First-principles data

r2SCAN+rVV10 predicts that Cs10Po4Se (I4/m) has a main component V<sub>zz</sub> of the EFG tensor at Po of 1.33 ×10²¹ V/m², an asymmetry parameter of the electric field gradient at Po of 0.88, a main component V<sub>zz</sub> of the EFG tensor at Se of 0.063 ×10²¹ V/m² and an asymmetry parameter of the electric field gradient at Se of 0.00.
r2SCAN gives Ra<sub>2</sub>InO<sub>3</sub>F (P4/nmm, no. 129) a main component V<sub>zz</sub> of the EFG tensor at In of 6.27 ×10²¹ V/m², an asymmetry parameter of the electric field gradient at In of 0.00, an In quadrupolar coupling magnitude of 117 MHz, a highest-frequency In NQR line of 19.5 MHz, a main component V<sub>zz</sub> of the EFG tensor at F of 0.24 ×10²¹ V/m² and an asymmetry parameter of the electric field gradient at F of 0.00.
r2SCAN+U+rVV10 gives Tl2Mn3Cl8 (C2/m) a main component V<sub>zz</sub> of the EFG tensor at Tl of -8.96 ×10²¹ V/m² and an asymmetry parameter of the electric field gradient at Tl of 0.19.
r2SCAN predicts that CaPtSi (Pnma, no. 62) has a main component V<sub>zz</sub> of the EFG tensor at Ca of 1.48 ×10²¹ V/m², an asymmetry parameter of the electric field gradient at Ca of 0.40, a Ca quadrupolar coupling magnitude of 1.46 MHz, a highest-frequency Ca NQR line of 0.307 MHz, a main component V<sub>zz</sub> of the EFG tensor at Si of 2.15 ×10²¹ V/m² and an asymmetry parameter of the electric field gradient at Si of 0.21.
r2SCAN predicts that Ru6Ga5Al (Cmmm) has a main component V<sub>zz</sub> of the EFG tensor at Al of 0.04 ×10²¹ V/m², an asymmetry parameter of the electric field gradient at Al of 0.02, an Al quadrupolar coupling magnitude of 0.146 MHz and a highest-frequency Al NQR line of 0.044 MHz.
r2SCAN+rVV10 gives Na<sub>2</sub>LiTaS<sub>4</sub> (P-42m, no. 111) a main component V<sub>zz</sub> of the EFG tensor at Na of -1.11 ×10²¹ V/m², an asymmetry parameter of the electric field gradient at Na of 0.16, a Na quadrupolar coupling magnitude of 2.78 MHz, a highest-frequency Na NQR line of 1.40 MHz, a main component V<sub>zz</sub> of the EFG tensor at Li of -0.04 ×10²¹ V/m² and an asymmetry parameter of the electric field gradient at Li of 0.00.
r2SCAN gives ZrPd3 (Pm-3m) a main component V<sub>zz</sub> of the EFG tensor at Zr of 0.00 ×10²¹ V/m², a main component V<sub>zz</sub> of the EFG tensor at Pd of -9.13 ×10²¹ V/m², an asymmetry parameter of the electric field gradient at Pd of 0.00, a Pd quadrupolar coupling magnitude of 146 MHz and a highest-frequency Pd NQR line of 43.7 MHz.
r2SCAN+rVV10 gives Rb<sub>3</sub>Al<sub>2</sub>Bi<sub>3</sub> (Cmcm, no. 63) a main component V<sub>zz</sub> of the EFG tensor at Al of -1.90 ×10²¹ V/m², an asymmetry parameter of the electric field gradient at Al of 0.56, an Al quadrupolar coupling magnitude of 6.72 MHz and a highest-frequency Al NQR line of 1.91 MHz.
r2SCAN gives SrZn<sub>2</sub>GaAl (I4mm, no. 107) a main component V<sub>zz</sub> of the EFG tensor at Al of 0.17 ×10²¹ V/m², an asymmetry parameter of the electric field gradient at Al of 0.00, an Al quadrupolar coupling magnitude of 0.610 MHz and a highest-frequency Al NQR line of 0.183 MHz.
r2SCAN predicts that Co<sub>3</sub>InSn<sub>5</sub> (P6/mmm, no. 191) has a main component V<sub>zz</sub> of the EFG tensor at Co of -2.77 ×10²¹ V/m², an asymmetry parameter of the electric field gradient at Co of 0.57, a Co quadrupolar coupling magnitude of 28.1 MHz, a highest-frequency Co NQR line of 5.82 MHz, a main component V<sub>zz</sub> of the EFG tensor at In of 1.41 ×10²¹ V/m² and an asymmetry parameter of the electric field gradient at In of 0.63.
r2SCAN predicts that GdMgPd (P-62m, no. 189) has a main component V<sub>zz</sub> of the EFG tensor at Gd of 3.52 ×10²¹ V/m², an asymmetry parameter of the electric field gradient at Gd of 0.08, a Gd quadrupolar coupling magnitude of 108 MHz, a highest-frequency Gd NQR line of 54.1 MHz, a main component V<sub>zz</sub> of the EFG tensor at Mg of 0.43 ×10²¹ V/m² and an asymmetry parameter of the electric field gradient at Mg of 0.73.
r2SCAN predicts that CeNi<sub>2</sub>Al<sub>3</sub> (P6/mmm, no. 191) has a main component V<sub>zz</sub> of the EFG tensor at Ni of -0.49 ×10²¹ V/m², an asymmetry parameter of the electric field gradient at Ni of 0.06, a Ni quadrupolar coupling magnitude of 1.93 MHz, a highest-frequency Ni NQR line of 0.965 MHz, a main component V<sub>zz</sub> of the EFG tensor at Al of -1.54 ×10²¹ V/m² and an asymmetry parameter of the electric field gradient at Al of 0.22.
r2SCAN gives Sc2CoP (Amm2) a main component V<sub>zz</sub> of the EFG tensor at Co of 4.66 ×10²¹ V/m², an asymmetry parameter of the electric field gradient at Co of 0.54, a Co quadrupolar coupling magnitude of 47.4 MHz, a highest-frequency Co NQR line of 9.84 MHz, a main component V<sub>zz</sub> of the EFG tensor at P of -1.99 ×10²¹ V/m² and an asymmetry parameter of the electric field gradient at P of 0.17.
r2SCAN+rVV10 predicts that C3H9IN6O (P-1) has a main component V<sub>zz</sub> of the EFG tensor at O of -15.3 ×10²¹ V/m², an asymmetry parameter of the electric field gradient at O of 0.74, an O quadrupolar coupling magnitude of 9.44 MHz, a highest-frequency O NQR line of 2.61 MHz, a main component V<sub>zz</sub> of the EFG tensor at I of 6.15 ×10²¹ V/m² and an asymmetry parameter of the electric field gradient at I of 0.64.
r2SCAN gives gamma2-CoZn<sub>13</sub> a main component V<sub>zz</sub> of the EFG tensor at Co of -1.23 ×10²¹ V/m², an asymmetry parameter of the electric field gradient at Co of 0.14, a Co quadrupolar coupling magnitude of 12.4 MHz and a highest-frequency Co NQR line of 2.66 MHz.
r2SCAN predicts that WFe<sub>5</sub> (F-43m, no. 216) has a main component V<sub>zz</sub> of the EFG tensor at W of 0.00 ×10²¹ V/m².
r2SCAN predicts that Ca2Co17 (R-3m) has a main component V<sub>zz</sub> of the EFG tensor at Ca of 1.58 ×10²¹ V/m², an asymmetry parameter of the electric field gradient at Ca of 0.00, a Ca quadrupolar coupling magnitude of 1.56 MHz and a highest-frequency Ca NQR line of 0.333 MHz.
r2SCAN gives Na<sub>2</sub>Cr<sub>2</sub>SnSe<sub>6</sub> (C2/m, no. 12) a main component V<sub>zz</sub> of the EFG tensor at Na of -0.33 ×10²¹ V/m², an asymmetry parameter of the electric field gradient at Na of 0.21, a Na quadrupolar coupling magnitude of 0.827 MHz, a highest-frequency Na NQR line of 0.417 MHz, a main component V<sub>zz</sub> of the EFG tensor at Cr of 0.33 ×10²¹ V/m² and an asymmetry parameter of the electric field gradient at Cr of 0.28.
r2SCAN gives Sr<sub>2</sub>RhF<sub>8</sub> (C2/m, no. 12) a main component V<sub>zz</sub> of the EFG tensor at Sr of 6.80 ×10²¹ V/m², an asymmetry parameter of the electric field gradient at Sr of 0.17, a Sr quadrupolar coupling magnitude of 50.1 MHz, a highest-frequency Sr NQR line of 8.34 MHz, a main component V<sub>zz</sub> of the EFG tensor at Rh of -21.1 ×10²¹ V/m² and an asymmetry parameter of the electric field gradient at Rh of 0.50.
r2SCAN predicts that Ta<sub>5</sub>Ru<sub>6</sub>In (P2/m, no. 10) has a main component V<sub>zz</sub> of the EFG tensor at In of -3.61 ×10²¹ V/m², an asymmetry parameter of the electric field gradient at In of 0.56, an In quadrupolar coupling magnitude of 67.3 MHz and a highest-frequency In NQR line of 10.9 MHz.
r2SCAN predicts that AgBi<sub>2</sub>SbO<sub>6</sub> (R3, no. 146) has a main component V<sub>zz</sub> of the EFG tensor at Ag of 17.2 ×10²¹ V/m², an asymmetry parameter of the electric field gradient at Ag of 0.00, a main component V<sub>zz</sub> of the EFG tensor at Sb of 2.90 ×10²¹ V/m², an asymmetry parameter of the electric field gradient at Sb of 0.00, a Sb quadrupolar coupling magnitude of 38.0 MHz and a highest-frequency Sb NQR line of 11.4 MHz.
r2SCAN+rVV10 predicts that C12H12ClCuN5O6 (P-1) has a main component V<sub>zz</sub> of the EFG tensor at Cu of -13.2 ×10²¹ V/m², an asymmetry parameter of the electric field gradient at Cu of 0.25, a Cu quadrupolar coupling magnitude of 70.4 MHz, a highest-frequency Cu NQR line of 35.5 MHz, a main component V<sub>zz</sub> of the EFG tensor at Cl of -0.46 ×10²¹ V/m² and an asymmetry parameter of the electric field gradient at Cl of 0.70.
r2SCAN+rVV10 gives LiAgI<sub>2</sub> (P3m1, no. 156) a main component V<sub>zz</sub> of the EFG tensor at Li of 0.009 ×10²¹ V/m², an asymmetry parameter of the electric field gradient at Li of 0.00, a Li quadrupolar coupling magnitude of 0.0088 MHz, a highest-frequency Li NQR line of 0.0044 MHz, a main component V<sub>zz</sub> of the EFG tensor at Ag of -0.67 ×10²¹ V/m² and an asymmetry parameter of the electric field gradient at Ag of 0.00.
r2SCAN predicts that AcBeZrN<sub>3</sub> (P2<sub>1</sub>/m, no. 11) has a main component V<sub>zz</sub> of the EFG tensor at Be of -0.47 ×10²¹ V/m², an asymmetry parameter of the electric field gradient at Be of 0.11, a Be quadrupolar coupling magnitude of 0.604 MHz, a highest-frequency Be NQR line of 0.303 MHz, a main component V<sub>zz</sub> of the EFG tensor at Ac of -43.6 ×10²¹ V/m² and an asymmetry parameter of the electric field gradient at Ac of 0.36.
r2SCAN predicts that Eu<sub>2</sub>SiO<sub>3</sub>Cl<sub>2</sub> (I4/m, no. 87) has a main component V<sub>zz</sub> of the EFG tensor at Eu of 17.8 ×10²¹ V/m², an asymmetry parameter of the electric field gradient at Eu of 0.65, a Eu quadrupolar coupling magnitude of 389 MHz, a highest-frequency Eu NQR line of 109 MHz, a main component V<sub>zz</sub> of the EFG tensor at Si of -4.71 ×10²¹ V/m² and an asymmetry parameter of the electric field gradient at Si of 0.41.
r2SCAN gives Mg<sub>4</sub>PdAg<sub>2</sub>Au (R-3m, no. 166) a main component V<sub>zz</sub> of the EFG tensor at Pd of -0.72 ×10²¹ V/m², an asymmetry parameter of the electric field gradient at Pd of 0.00, a Pd quadrupolar coupling magnitude of 11.5 MHz, a highest-frequency Pd NQR line of 3.44 MHz, a main component V<sub>zz</sub> of the EFG tensor at Ag of 0.20 ×10²¹ V/m² and an asymmetry parameter of the electric field gradient at Ag of 0.00.
r2SCAN+rVV10 gives SnH2F4 (Cc) a main component V<sub>zz</sub> of the EFG tensor at Sn of -23.2 ×10²¹ V/m² and an asymmetry parameter of the electric field gradient at Sn of 0.37.
r2SCAN gives Y<sub>5</sub>Mg<sub>4</sub>Pd (P4/mmm, no. 123) a main component V<sub>zz</sub> of the EFG tensor at Pd of -4.10 ×10²¹ V/m², an asymmetry parameter of the electric field gradient at Pd of 0.00, a Pd quadrupolar coupling magnitude of 65.4 MHz and a highest-frequency Pd NQR line of 19.6 MHz.
r2SCAN predicts that SrCrRhP<sub>2</sub> (I-4m2, no. 119) has a main component V<sub>zz</sub> of the EFG tensor at Sr of -3.05 ×10²¹ V/m², an asymmetry parameter of the electric field gradient at Sr of 0.00, a Sr quadrupolar coupling magnitude of 22.5 MHz, a highest-frequency Sr NQR line of 3.75 MHz, a main component V<sub>zz</sub> of the EFG tensor at Cr of 1.99 ×10²¹ V/m² and an asymmetry parameter of the electric field gradient at Cr of 0.00.
r2SCAN predicts that HfTi<sub>2</sub>Ni<sub>3</sub>PdAs<sub>4</sub> (Pm, no. 6) has a main component V<sub>zz</sub> of the EFG tensor at Hf of -10.1 ×10²¹ V/m², an asymmetry parameter of the electric field gradient at Hf of 0.18, a Hf quadrupolar coupling magnitude of 822 MHz and a highest-frequency Hf NQR line of 175 MHz.
r2SCAN+U+rVV10 gives Tl3Co2Cl8 (C2/m) a main component V<sub>zz</sub> of the EFG tensor at Co of 3.50 ×10²¹ V/m², an asymmetry parameter of the electric field gradient at Co of 0.29, a Co quadrupolar coupling magnitude of 35.6 MHz and a highest-frequency Co NQR line of 7.56 MHz.
r2SCAN predicts that Zr<sub>2</sub>CrZn<sub>16</sub> (R3m, no. 160) has a main component V<sub>zz</sub> of the EFG tensor at Cr of -0.69 ×10²¹ V/m², an asymmetry parameter of the electric field gradient at Cr of 0.00, a Cr quadrupolar coupling magnitude of 2.52 MHz and a highest-frequency Cr NQR line of 1.26 MHz.